Pt7NiZr (Fmm2) was studied in N12 (remark: doubtful: it includes the strain energy of another functional's geometry), where its alloy formation enthalpy from the I4/mmm parent compounds ZrPt8 and ZrNi8 equals -22.58 meV/atom.